{"compound": "Zn2NiO4", "space_group": "P4122", "system": "temperature: 300", "method": "Boltzmann equation in r²SCAN+U", "κl,avg (300 K, phonon BTE, r2SCAN+U) [W m-1 K-1]": 14.43, "κ_lat along the lowest-conductivity axis (T = 300 K, BTE, r²SCAN+U) [W m-1 K-1]": 13.78, "ratio of maximum to minimum directional lattice thermal conductivity at 300 K from the Boltzmann transport equation with r2SCAN+U": 1.14, "average frequency-normalised phonon broadening at 300 K at the r2SCAN+U level [%]": 1.4, "off-diagonal share of the phonon thermal conductivity at 300 K (Hubbard-corrected r2SCAN) [%]": 3}
{"compound": "In4Te2S", "space_group": "Pnnm", "method": "r²SCAN+rVV10", "ΔEf [eV per atom]": -0.41}
{"compound": "Ni3B7O13I", "space_group": "R3c", "method": "r²SCAN+U", "ΔEf [eV per atom]": -2.25}
{"compound": "Rb2BaFeCrO8", "space_group": "R3m", "method": "r²SCAN+U", "net magnetization [μB/atom]": 0.00}
{"compound": "LuHO", "space_group": "Pnma", "system": "temperature: 300, grain: 20, mass of: O, mass: 8.0", "method": "Boltzmann equation in r²SCAN, with O's mass set to 8", "relative coherence contribution to the lattice thermal conductivity at 300 K (BTE, r2SCAN, one element's mass changed) [%]": 2.00, "four-phonon contribution to the total scattering rate of heat-carrying phonons at 300 K with one element's mass modified (BTE, r2SCAN) [%]": 7.0, "phonon mean free path at 50% cumulative lattice thermal conductivity at 300 K (BTE, r2SCAN, one element's mass changed) [nm]": 54.4, "a-axis lattice thermal conductivity κ_lat at 300 K with mass substitution on one element (r2SCAN, phonon BTE) [W m-1 K-1]": 15.02, "phonon thermal conductivity along the b axis at T = 300 K from r²SCAN Boltzmann transport calculations with the mass of one atomic species modified [W m-1 K-1]": 14.28, "κL along c at 300 K (r2SCAN BTE, mass of one atomic species changed) [W m-1 K-1]": 11.65}
{"compound": "BeGaBO4", "space_group": "I-4", "method": "DFT-r2SCAN", "calculated density [g/cm3]": 4.16, "cohesive energy (E_coh) [eV per atom]": 5.96}
{"compound": "Ta5As4", "space_group": "I4/m", "system": "(1 1 0) surface plane", "method": "r²SCAN+rVV10", "E_surf [J/m^2]": 1.29}
{"compound": "NaBi4Mg2O4F9", "space_group": "Cc", "method": "DFT-HSE06", "atomic volume [A^3/atom]": 13.4}
{"compound": "ThSi2", "space_group": "I41/amd", "system": "(0 0 1) surface plane", "method": "DFT-r2SCAN", "workfunction [eV]": 4.38}
{"compound": "Cd2GaSbS2", "space_group": "Cmc21", "method": "r²SCAN+rVV10", "shear modulus G [GPa]": 22, "modulus of elasticity in tension [GPa]": 59}
{"compound": "LiY2Mg2AlB12", "space_group": "Pnma", "method": "DFT-r2SCAN", "ΔEf [eV per atom]": -0.44}
{"compound": "BiInTe", "space_group": "Pnma", "method": "optB88-vdW", "calculated density [g/cm3]": 7.03, "formation energy with respect to competing phases [meV per atom]": -7}